Computed values

formula  system  method  remark  energy relative to the polar Pca21 phase [meV per formula unit]
antipolar orthorhombic (Pbca) HfO2 with Y on 6.25% of the cation sites and Ta on 6.25% of the cation sites  stress-free, one quasi-random Hf28Y2Ta2O64 cell  DFT-PBEsol  not checked against measurements  -16.1
monoclinic (P21/c) HfO2 with Y on 6.25% of the cation sites, Sc on 6.25% of the cation sites and compensating vacancies on 3.12% of the O sites  stress-free, one quasi-random Hf28Y2Sc2O62 cell  r2SCAN+rVV10  not checked against measurements  -34.5
Mg-doped m-HfO2 (P21/c), 9.38 cat% Mg, with 4.69% compensating O vacancies  stress-free, one quasi-random Hf29Mg3O61 cell  DFT (LDA)  not checked against measurements  -39.8
Sc-Nb co-doped Pbcn HfO2 (6.25 cat.% Sc, 6.25 cat.% Nb)  stress-free, one quasi-random Hf28Sc2Nb2O64 cell  HSE06 on r2SCAN+rVV10 geometries  not checked against measurements  -14.6
HfO2 + 6.25 at.% Yb (cation basis), orthorhombic Pbca, antipolar, with 1.56% of O sites empty to balance the dopant charge  stress-free, one quasi-random Hf30Yb2O63 cell  DFT-r2SCAN  not checked against measurements  -11.7
antipolar orthorhombic (Pbca) Hf0.5Zr0.5O2 with Gd on 12.5% of the cation sites and Ta on 12.5% of the cation sites  stress-free, one quasi-random Hf12Zr12Gd4Ta4O64 cell  DFT-PBEsol  not checked against measurements  -10.6
ZrO2:Nb,N (P21/c monoclinic) with 12.5% cation-site Nb and 6.25% anion-site N  stress-free, one quasi-random Zr28Nb4O60N4 cell  DFT (LDA)  not checked against measurements  -51.5
ZrO2 + 6.25 at.% Co (cation basis), orthorhombic Pbca, antipolar, with 3.12% of O sites empty to balance the dopant charge  stress-free, one quasi-random Zr30Co2O62 cell  HSE06 on r2SCAN+rVV10 geometries  not checked against measurements  -3.8
tetragonal (P42/nmc) HfO2 with In on 18.8% of the cation sites and compensating vacancies on 4.69% of the O sites  stress-free, one quasi-random Hf26In6O61 cell  DFT-PBEsol  the same calculation in r2SCAN+rVV10 missed its lab check; the tetragonal cell is distorted, and is tetragonal only on average  -21.1
tetragonal polymorph of HfO2 (P42/nmc) with tellurium replacing 3.12% of the host cations  stress-free, one quasi-random Hf31TeO64 cell  DFT (LDA)  the same calculation in r2SCAN+rVV10 missed its lab check  73.7
tetragonal polymorph of HfO2 (P42/nmc) with titanium replacing 6.25% of the host cations  stress-free, one quasi-random Hf30Ti2O64 cell  DFT (LDA)  the same calculation in r2SCAN+rVV10 missed its lab check  58.7
tetragonal (P42/nmc) HfO2 with Be on 3.12% of the cation sites and compensating vacancies on 1.56% of the O sites  stress-free, one quasi-random Hf31BeO63 cell  DFT-PBEsol  the same calculation in r2SCAN+rVV10 missed its lab check; the tetragonal cell is distorted, and is tetragonal only on average  27.7
HfO2:Gd,F (antipolar Pbca, Gd = 3.12% of cations, F = 1.56% of anions)  stress-free, one quasi-random Hf31GdO63F cell  DFT-PBEsol  not checked against measurements  -15.1
In-Nb co-doped Pbcn HfO2 (12.5 cat.% In, 12.5 cat.% Nb)  stress-free, one quasi-random Hf24In4Nb4O64 cell  HSE06 on r2SCAN+rVV10 geometries  not checked against measurements  -45.4
antipolar orthorhombic HfO2 (Pbca) with 6.25 cat.% Al, 3.12 cat.% Ti and charge-compensating oxygen vacancies (1.56% of O sites)  stress-free, one quasi-random Hf29Al2TiO63 cell  HSE06 on r2SCAN+rVV10 geometries  not checked against measurements  2.7
(Y,Ga):Hf0.5Zr0.5O2, tetragonal P42/nmc, 3.12% Y plus 3.12% Ga cation-site substitution with compensating vacancies on 1.56% of O sites  stress-free, one quasi-random Hf15Zr15YGaO63 cell  HSE06 on r2SCAN+rVV10 geometries  the same calculation in r2SCAN+rVV10 missed its lab check  15.0
P21/c monoclinic Hf0.5Zr0.5O2 with 6.25% Gd and 6.25% Ga cation-site substitution and 3.12% compensating O-site vacancies  stress-free, one quasi-random Hf14Zr14Gd2Ga2O62 cell  DFT-PBEsol  not checked against measurements  -35.9
monoclinic P21/c polymorph of HfO2 doped with yttrium (6.25% of metal sites, each cation plane normal to the polar phase's b axis filled before the adjacent one is started) and compensated by oxygen vacancies (1.56% of oxygen sites)  stress-free, Hf30Y2O63 cell  DFT-r2SCAN  not checked against measurements  -53.3
HfO2 + 6.25 at.% Sm (cation basis), orthorhombic Pbca, antipolar, with 1.56% of O sites empty to balance the dopant charge  stress-free, one quasi-random Hf30Sm2O63 cell  DFT (LDA)  not checked against measurements  -10.6
non-polar orthorhombic (Pbcn) HfO2 with W on 12.5% of the cation sites and compensating vacancies on 6.25% of the cation sites  stress-free, one quasi-random Hf26W4O64 cell  DFT-PBEsol  not checked against measurements  2.3
monoclinic (P21/c) Hf0.5Zr0.5O2 with C on 6.25% of the cation sites  stress-free, one quasi-random Hf15Zr15C2O64 cell  DFT-PBEsol  not checked against measurements  -58.3
tetragonal (P42/nmc) HfO2 with Y on 12.5% of the cation sites, Si on 6.25% of the cation sites and compensating vacancies on 3.12% of the O sites  stress-free, one quasi-random Hf26Y4Si2O62 cell  DFT-r2SCAN  the same calculation in r2SCAN+rVV10 missed its lab check; the polar phase is strongly distorted  -48.2
La-doped tetragonal (P42/nmc) ZrO2 with La on 12.5% of cation sites and compensating vacancies on 3.12% of O sites  stress-free, one quasi-random Zr28La4O62 cell  DFT-r2SCAN  the same calculation in r2SCAN+rVV10 missed its lab check; the polar phase is strongly distorted  -25.3
tetragonal P42/nmc phase of Hf0.5Zr0.5O2 with Y on 6.25% of the cation sublattice, 1.56% of O sites vacant for charge compensation and a further 1.56% vacant without compensation  stress-free, one quasi-random Hf15Zr15Y2O62 cell  DFT-PBEsol  the same calculation in r2SCAN+rVV10 missed its lab check  12.4